DFT results

Compound & Symmetry & Theory & Ag–S nearest-neighbor distance [Å] & Sn–S nearest-neighbor distance [Å] & Sc–S nearest-neighbor distance [Å] \\
\hline
Ag2Sc2SnS6 & C2/m & r2SCAN meta-GGA & 2.55 & 2.55 & 2.60 \\